Computed values

DFT-r2SCAN run on AlN [P63mc], wurtzite structure, in shear on (10-10) along [-12-10], other stresses relaxed finished: elastic strain energy per atom at a shear strain of 21% = 164.0 meV per atom, elastic strain energy per atom at a shear strain of 22.8% = 187.2 meV per atom, elastic strain energy per atom at a shear strain of 24.5% = 209.5 meV per atom, elastic strain energy per atom at a shear strain of 26.2% = 231.7 meV per atom, elastic strain energy per atom at a shear strain of 28% = 253.0 meV per atom
DFT-r2SCAN run on Si [Fd-3m], in shear on (111) along [-1-12], other stresses relaxed (remark: past the first instability in r2SCAN) finished: elastic strain energy per atom at a shear strain of 24.5% = 243.5 meV per atom, elastic strain energy per atom at a shear strain of 26.2% = 274.3 meV per atom, elastic strain energy per atom at a shear strain of 28% = 303.8 meV per atom
DFT-r2SCAN run on cobalt disilicide (CoSi2) [No. 225], fluorite lattice, stretched by the same strain in all directions in the (111) plane, thickness free to change (remark: past the first instability in r2SCAN) finished: strain energy at 6% biaxial strain = 95.0 meV per atom, strain energy at 8% biaxial strain = 164.0 meV per atom, strain energy at 10% biaxial strain = 245.6 meV per atom, strain energy at 12% biaxial strain = 338.0 meV per atom, strain energy at 14% biaxial strain = 439.6 meV per atom, strain energy at 16% biaxial strain = 548.0 meV per atom